DFT results

At the PBEsol ΔSCF on r²SCAN+rVV10 geometries level, a C atom (bonded to 3 H and Si; one of 2 alike) of intact adsorbed SiMe2(NMe2)2 on bare TiN(100) surface (coverage 0.86 per nm²) (remark: not checked against measurements; the hole is probably overscreened in this small cell) shows a C 1s core-level shift relative to C bonded to 3 H and Si in gas-phase SiMe2(NMe2)2 after adding the work function of the adsorbate-free surface of -0.96 eV.

According to PBEsol ΔSCF on r²SCAN+rVV10 geometries, a C atom (in C8H8O2Ru; bonded to H, 2 C and Ru; C-C 1.42 to 1.43 Å, C-Ru 2.16 Å; one of 2 alike) of the adsorbed product of the step Ru(chd)(CO)3 → Ru(chd)(CO)2* + CO (chd = 1,3-cyclohexadiene) on β-Si3N4(0001) with 6.0 NH2 and 6.0 NH per nm² (coverage 0.67 per nm²) (remark: not checked against measurements; the product may have lower forms) has a core-level C 1s binding-energy shift (relative to C bonded to H, 2 C and Ru in gaseous Ru(chd)(CO)3, 1.43, 1.51 and 2.22 Å from its heavy neighbours) of -1.31 eV.

At the RPBE ΔSCF on r²SCAN+rVV10 geometries level, a C atom (bonded to 3 C and Pt) of intact adsorbed Pt(MeCp)Me3 on bare CoSi$_{2}$(111) slab whose topmost trilayer is Si–Co–Si (coverage 0.91 per nm²) (remark: not checked against measurements) shows a core-level C 1s binding-energy shift (relative to C bonded to 3 C and Pt in gaseous Pt(MeCp)Me3, after adding the adsorbate-free surface's work function) of -0.33 eV.

At the HSE06 ΔSCF on r²SCAN geometries level, carbon incorporated on the oxygen sublattice complexed with chlorine incorporated on the oxygen sublattice (CO–ClO) in monoclinic Ga$_{2}$O$_{3}$ (charge +1, on the O site with 3 Ga at 1.84 to 1.94 Å, atom: C with 1 O at 1.61 Å and 3 Ga at 1.94 to 1.95 Å, part of the defect) (remark: such values missed their lab check) shows a ΔE$_{B}$(C 1s) relative to C_i (q = +4) of -8.23 eV.

At the PBEsol ΔSCF on r²SCAN+rVV10 geometries level, a C atom (bonded to 3 H and C) of intact adsorbed EtI on OH-terminated m-HfO$_{2}$($\bar{1}$11) (terminal OH: 2.3 nm⁻², bridging OH: 2.3 nm⁻²) (coverage 0.76 per nm²) (remark: not checked against measurements) shows a core-level C 1s binding-energy shift (relative to C bonded to 3 H and C in gaseous EtI) of -1.00 eV.

At the RPBE ΔSCF on r²SCAN+rVV10 geometries level, a C atom (in C4H9S; bonded to 2 H, C and S) of reacted BuSH (split into C4H9S (on Ru) and H (on Ru)) on adsorbate-free Ru (0001) facet (coverage 0.99 per nm²) (remark: not checked against measurements; other products may be lower) shows a core-level C 1s binding-energy shift (relative to C bonded to 2 H, C and S in gaseous BuSH, after adding the adsorbate-free surface's work function) of -1.47 eV.

According to PBEsol ΔSCF on r²SCAN+rVV10 geometries, a C atom (in C2H5Zn; bonded to 2 H, C and Zn) of reacted ZnEt2 (split into C2H5Zn (on Ge) and C2H5 (on Ge)) on pristine p(2×2)-reconstructed Ge(100) with buckled dimers (coverage 0.78 per nm²) (remark: not checked against measurements; other products may be lower) has a core-level C 1s binding-energy shift (relative to C bonded to 2 H, C and Zn in gaseous ZnEt2) of -1.20 eV.

According to HSE06 ΔSCF on r²SCAN+rVV10 geometries, a C atom (in C6H18HfN3; bonded to 3 H and N; one of 6 alike) of the adsorbed product of the step N-H* + Hf(NMe2)4 → N-Hf(NMe2)3* + HNMe2 on AlN(10-10), with one NH2 on each top Al and one H on each top N (coverage 1.08 per nm²) (remark: not checked against measurements; the product may have lower forms) has a C 1s core-level shift with respect to C bound to 3 H and N in gas-phase Hf(NMe2)4 of -1.55 eV.

According to r²SCAN ΔSCF on r²SCAN+rVV10 geometries, a C atom (bonded to 3 H and C; one of 4 alike) of intact adsorbed SiH3(NiPr2) on bare MgO(100) surface (coverage 0.71 per nm²) (remark: not checked against measurements) has a C 1s core-electron binding energy shift (ΔCEBE) relative to C bound to 3 H and C in an isolated SiH$_{3}$(NiPr$_{2}$) molecule of -1.16 eV, an initial-state contribution to the C 1s core-level shift relative to C bonded to 3 H and C in gas-phase SiH$_{3}$(NiPr$_{2}$) of -0.42 eV and a core-hole screening contribution to the C 1s binding energy shift with respect to C bound to 3 H and another C in gaseous SiH$_{3}$(NiPr$_{2}$) of -0.74 eV.

At the PBEsol ΔSCF on r²SCAN+rVV10 geometries level, a C atom (bonded to H and 2 C, and to 2 Ru and Al of the surface; one of 3 alike) of intact adsorbed NiCp2 on bare RuAl(110) surface (coverage 1.00 per nm²) (remark: not checked against measurements; partly dissociated, with a bond stretched by over 18%) shows a XPS chemical shift of C 1s vs. C bonded to 4 H in CH$_{4}$(g) (adsorbate-free surface work function added) of -1.15 eV.

At the HSE06 ΔSCF on r²SCAN+rVV10 geometries level, a C atom (in C5H7O2; bonded to O and 2 C; one of 2 alike) of reacted acetylacetone (enol) (split into C5H7O2 (on Al) and H (on O)) on bare α-Al2O3(0001) (coverage 0.73 per nm²) (remark: not checked against measurements; other products may be lower; less sure, as electrons probably drifted into a level that the hole pulls down) shows an E$_{B}$(C 1s) − E$_{B}$(C 1s of Hacac gas, site bonded to O and 2 C with heavy atoms at 1.31, 1.38 and 1.49 Å) of -0.24 eV.

According to HSE06 ΔSCF on r²SCAN+rVV10 geometries, a C atom (bonded to 3 H and Al; one of 2 alike) of intact adsorbed AlMe2(OiPr) on α-cristobalite SiO2(101) with 2.4 OSiMe3 and 2.4 OH per nm² (coverage 0.61 per nm²) (remark: not checked against measurements; one of several forms of this termination) has a C 1s core-level shift with respect to C bound to 3 H and Al in gaseous dimethylaluminum isopropoxide of -2.17 eV.

According to PBEsol ΔSCF on HSE06 geometries, a C atom (bonded to 4 Si at 1.81 to 1.99 Å; 1.8 Å from the defect's centre; 1.2 Å into the 4H-SiC from the interface at the Si face (0001) of 4H-SiC) at a Si dangling bond (backed by three C) (charge +1; 1.1 Å into the 4H-SiC from the interface at the Si face (0001) of 4H-SiC) in a stack of SiO$_{2}$ on the polar planes of SiC (4H polytype, model 2) (remark: atoms' shifts narrowly missed their lab check; one small model of the interface) has a C 1s XPS peak shift toward higher binding energy relative to the mean line inside defect-free 4H-SiC of 1.08 eV, a carbon 1s chemical shift excluding final-state screening, referred to the average photoemission line inside the defect-free SiC (4H polytype) of 1.06 eV and a C 1s binding energy shift due to final-state effects, relative to the average inside the 4H-SiC with the defect absent of 0.02 eV.

At the PBEsol ΔSCF on r²SCAN+rVV10 geometries level, a C atom (bonded to 3 C) of intact adsorbed Ru(EtCp)2 on adsorbate-free W (110) facet (coverage 0.88 per nm²) (remark: not checked against measurements; partly dissociated, with a bond stretched by over 18%) shows a core-level C 1s binding-energy shift (relative to C bonded to 3 C and Ru in gaseous Ru(EtCp)2, after adding the adsorbate-free surface's work function) of -1.19 eV.

According to r²SCAN ΔSCF on r²SCAN+rVV10 geometries, a C atom (in C9H21O3Ti; bonded to 3 H and C; one of 6 alike) of the adsorbed product of the step O-H* + Ti(OiPr)4 → O-Ti(OiPr)3* + iPrOH on hydroxylated anatase TiO2(001), with 4.7 terminal OH per nm² (coverage 0.78 per nm²) (remark: not checked against measurements; the real surface's full reconstruction is left out; the product may have lower forms) has a core-level C 1s binding-energy shift (relative to C bonded to 3 H and C in gaseous Ti(OiPr)4) of -0.47 eV, an initial-state part of the C 1s shift (relative to C bonded to 3 H and C in gaseous Ti(OiPr)4) of 0.41 eV and a final-state (screening) part of the C 1s shift (relative to C bonded to 3 H and C in gaseous Ti(OiPr)4) of -0.88 eV.

At the r²SCAN ΔSCF on r²SCAN+rVV10 geometries level, a C atom (bonded to H, 2 C and Co; one of 5 alike) of intact adsorbed CoCp2 on adsorbate-free Mo (110) facet (coverage 0.89 per nm²) (remark: not checked against measurements; partly dissociated, with a bond stretched by over 18%) shows a XPS chemical shift of C 1s vs. C bonded to 4 H in CH$_{4}$(g) (adsorbate-free surface work function added) of -1.87 eV, an initial-state C 1s binding energy shift (vs. C bound to 4 H in gaseous CH$_{4}$, work function of the adsorbate-free surface added) of 2.37 eV and a core-hole screening part of ΔE$_{B}$(C 1s) relative to C coordinated by 4 H in CH$_{4}$(g), with the adsorbate-free work function Φ added of -4.24 eV.

At the HSE06 ΔSCF on r²SCAN+rVV10 geometries level, a C atom (in C2H6ClSi; bonded to 3 H and Si; one of 2 alike) of reacted SiMe3Cl (split into C2H6ClSi (on Ga and N) and CH3 (on Ga)) on bare GaN(10$\bar{1}$0) surface (coverage 1.01 per nm²) (remark: not checked against measurements; other products may be lower) shows a C 1s CLS (ref.: C bonded to 3 H and 1 Si in gas-phase TMSCl) of -0.81 eV.

At the HSE06 ΔSCF on r²SCAN+rVV10 geometries level, a C atom (bonded to 3 H and In; one of 3 alike) of intact adsorbed InMe3 on pristine p(2×2)-reconstructed Si(100) with buckled dimers (coverage 0.85 per nm²) (remark: not checked against measurements; at best metastable, as a reacted form is lower) shows a C 1s binding energy shift with respect to C bound to 3 H and one In in gaseous trimethylindium of -2.13 eV.

According to r²SCAN ΔSCF on r²SCAN+rVV10 geometries, a C atom (bonded to 3 H and Al, and to Ir of the surface) of intact adsorbed AlMe2(OiPr) on adsorbate-free Ir (111) facet (coverage 0.98 per nm²) (remark: not checked against measurements; partly dissociated, with a bond stretched by over 18%) has a C 1s CLS (reference: C bonded to 3 H and Al in gas-phase Al(CH3)2(OiPr), work function φ of the adsorbate-free surface added) of -0.37 eV, an initial-state part of the C 1s shift (relative to C bonded to 3 H and Al in gaseous AlMe2(OiPr), after adding the adsorbate-free surface's work function) of 2.59 eV and a final-state (screening) part of the C 1s shift (relative to C bonded to 3 H and Al in gaseous AlMe2(OiPr), after adding the adsorbate-free surface's work function) of -2.96 eV.

At the r²SCAN ΔSCF on r²SCAN+rVV10 geometries level, a C atom (bonded to H, N and C; one of 2 alike) of intact adsorbed pyridine on ($\bar{1}$11)-oriented monoclinic ZrO$_{2}$ after surface hydroxylation (4.5 × 10¹⁴ OH/cm² in bridging sites) (coverage 0.75 per nm²) (remark: not checked against measurements) shows a core-level C 1s binding-energy shift (relative to C bonded to H, N and C in gaseous pyridine) of -0.62 eV, an initial-state part of the C 1s shift (relative to C bonded to H, N and C in gaseous pyridine) of 0.62 eV and a final-state (screening) part of the C 1s shift (relative to C bonded to H, N and C in gaseous pyridine) of -1.24 eV.

At the HSE06 ΔSCF on r²SCAN+rVV10 geometries level, a C atom (in CH3; bonded to 3 H, and to Ga of the surface) of reacted InMe3 (split into C2H6In (on As) and CH3 (on Ga)) on bare GaAs(110) (coverage 0.74 per nm²) (remark: not checked against measurements; other products may be lower) shows a C 1s binding energy shift with respect to C bound to 3 H and one In in gaseous trimethylindium of -1.39 eV.

According to PBEsol ΔSCF on r²SCAN+rVV10 geometries, a C atom (bonded to O and Mo; one of 3 alike) of intact adsorbed Mo(CO)6 on adsorbate-free Co (0001) facet (coverage 1.19 per nm²) (remark: not checked against measurements; at best metastable, as a reacted form is lower) has a C 1s core-level shift (work function of the adsorbate-free surface added) with respect to C bound to O and Mo in gaseous molybdenum hexacarbonyl of -2.43 eV.

At the r²SCAN ΔSCF on r²SCAN+rVV10 geometries level, a C atom (in C6H18HfN3; bonded to 3 H and N; one of 6 alike) of the adsorbed product of the step Si-H* + Hf(NMe2)4 → Si-Hf(NMe2)3* + HNMe2 on (2×1)-reconstructed Si$_{0.5}$Ge$_{0.5}$(100) with each dimer atom capped by a single H (coverage 0.82 per nm²) (remark: not checked against measurements; one random arrangement of the alloy; the product may have lower forms) shows a C 1s core-level shift with respect to C bound to 3 H and N in gas-phase Hf(NMe2)4 of -0.18 eV, a ΔBE_initial(C 1s) relative to C bound to 3 H and N in gas-phase TDMAHf of 0.86 eV and a ΔBE_final-state(C 1s) vs. C bonded to 3 H and N in Hf(NMe2)4(g) of -1.04 eV.

At the RPBE ΔSCF on r²SCAN+rVV10 geometries level, a C atom (bonded to H and 2 C, and to Rh of the surface) of intact adsorbed acetylacetone (enol) on adsorbate-free Rh (111) facet (coverage 1.01 per nm²) (remark: not checked against measurements) shows a core-level C 1s binding-energy shift (relative to C bonded to H and 2 C in gaseous Hacac, after adding the adsorbate-free surface's work function) of -0.88 eV.